tetragonal BaNi₂Zn₉ [I4₁/amd, tetragonal] was studied in DFT-r2SCAN, where its resistivity times mean free path along worst axis equals 18.8 ×10⁻¹⁶ Ω m².

monoclinic Se₂Ta₃Te₄ [C2/m, monoclinic] was studied in r2SCAN+rVV10 (remark: metallic, and in good metals electrons carry most of the heat), where its bulk over shear modulus equals 1.48, its longitudinal sound speed equals 2.85 km/s, its transverse sound speed equals 1.70 km/s, its mean sound speed equals 1.88 km/s, its Debye temperature equals 191 K and its minimum lattice thermal conductivity equals 0.40 W/(m K).

Within DFT-r2SCAN, tetragonal GaPd₁₄Sn [P4/mmm, tetragonal] is found to have a permittivity at 633 nm (ε1) of -12 and a permittivity at 633 nm (ε2) of 19.

Within r2SCAN+U+rVV10, monoclinic Ge₂I₆V [C2/m, monoclinic] is found to have an other spins edge below the valence band top of 0.44 eV and an other spins edge above the conduction band bottom of 0.02 eV.